Calculated properties

compound; theory; shortest distance to an W atom at the most stable adsorption site [Å]; h_ad at the global-minimum site (zero at the clean surface's outermost atom) [Å]; QTAIM (Bader) charge at the minimum-energy site [e]; magnitude of the adatom's Hirshfeld magnetic moment (spin only) at the lowest-energy site [μB]
single Ni atom adsorbed on the W(110) surface at a biaxial tensile strain of 1.5%; r2SCAN+rVV10; 2.39; 1.73; -0.40; 0.39